C3H12AlN in R3m, at 2 GPa by MGGAC (remark: doubtful) → orientationally averaged effective hole mass (harmonic average) 2.470 m0
Pb4BiSbBr2 in Imma by SevenNet-l3i5 (machine-learned potential) → G_Hill 6.26 GPa, Young's modulus (Voigt–Reuss–Hill average) 17.39 GPa, largest normal-mode wavenumber at the simulation cell's Brillouin-zone center 81.57 1/cm, relative energy vs. P2/m ordering 55.49 meV per atom, Hill-averaged Poisson ratio 0.388, polycrystalline longitudinal elastic wave velocity v_l 2.089 km s⁻¹